[HSE06-D3(BJ) on r2SCAN+rVV10 geometries] bilayer WSe2 (0° twist, sliding from AbA BcB to AbA CaC), at -2% biaxial strain, sites lettered from the bottom, anions in capitals (remark: not checked against measurements): change in the electrostatic potential rise from the vacuum below to the vacuum above = 75.6 mV, out-of-plane 2D switchable polarisation (magnitude of ΔP_z/2) = 0.335 pC/m
[HSE06-D3(BJ) on r2SCAN+rVV10 geometries] AbBcA BaCcB → AbBcA CbAaC sliding pathway of bilayer α-In2Se3 with its four-coordinate sides on the outside, under a vertical pressure of 1 GPa, sites lettered from the bottom, anions in capitals (remark: not checked against measurements; a layer's own planes slip at some shifts, so it may keep its form only by symmetry): change in the electrostatic potential rise from the vacuum below to the vacuum above = -42.4 mV, out-of-plane 2D switchable polarisation (magnitude of ΔP_z/2) = 0.188 pC/m
[HSE06-D3(BJ) on r2SCAN+rVV10 geometries] a parallel bilayer of BN sliding from Ab Bc to Ab Ca stacking, at -2% biaxial strain, sites lettered from the bottom, anions in capitals (remark: not checked against measurements): change in the electrostatic potential rise from the vacuum below to the vacuum above = -197.4 mV, out-of-plane 2D switchable polarisation (magnitude of ΔP_z/2) = 0.874 pC/m
[optB86b-vdW] parallel bilayer of HfS2 on H-MoTe2 sliding from AbA BcA to AbA CaB stacking, sites lettered from the bottom, anions in capitals, strained to a common lattice (remark: not checked against measurements; rough, as the gap is nearly or fully closed): change in the electrostatic potential rise from the vacuum below to the vacuum above = 8.1 mV, out-of-plane 2D switchable polarisation (magnitude of ΔP_z/2) = 0.036 pC/m
[DFT (LDA)] parallel bilayer of boron phosphide on WS2 sliding from AbA Bc to AbA Ca stacking, sites lettered from the bottom, anions in capitals, strained to a common lattice (remark: not checked against measurements; only one of the two stackings is stable, so it can't switch): change in the electrostatic potential rise from the vacuum below to the vacuum above = -22.4 mV, out-of-plane 2D switchable polarisation (magnitude of ΔP_z/2) = 0.099 pC/m
[HSE06-D3(BJ) on r2SCAN+rVV10 geometries] an antiparallel bilayer of SnSe2 sliding from AbC AcB to AbC BaC stacking, under a vertical pressure of 8 GPa, sites lettered from the bottom, anions in capitals (remark: not checked against measurements): change in the electrostatic potential rise from the vacuum below to the vacuum above = -170.6 mV, out-of-plane 2D switchable polarisation (magnitude of ΔP_z/2) = 0.755 pC/m
[HSE06-D3(BJ) on r2SCAN+rVV10 geometries] bilayer WS2 (0° twist, sliding from AbA BcB to AbA CaC), under a vertical pressure of 8 GPa, sites lettered from the bottom, anions in capitals (remark: not checked against measurements): change in the electrostatic potential rise from the vacuum below to the vacuum above = 271.9 mV, out-of-plane 2D switchable polarisation (magnitude of ΔP_z/2) = 1.204 pC/m